Calculated properties

amorphous form of InGaZnO4, O atom (neighbours Ga at 1.84 Å (which has 3 O), In at 2.14 Å (6 O), In at 2.28 Å (6 O); 2.87 Å from the defect) at an O vacancy (charge +1; the missing O was bonded to 2 Ga and 1 Zn; nearest metals Ga at 1.8 Å, Ga at 1.8 Å, Zn at 2.4 Å, Ga at 3.9 Å and In at 3.9 Å) by DFT-r2SCAN (remark: not checked against measurements; a learned potential made the glass; this form is never the stable one in HSE06) → isotropic ¹⁷O hyperfine coupling -32.9 MHz, principal ¹⁷O hyperfine value (smallest in size) -17.5 MHz, principal ¹⁷O hyperfine value (middle in size) -18.4 MHz, principal ¹⁷O hyperfine value (largest in size) -62.8 MHz